DFT results

trigonal InPa2S6 (10-10) (space group P-3)
functional: r²SCAN+rVV10
surface energy: 0.6 J/m2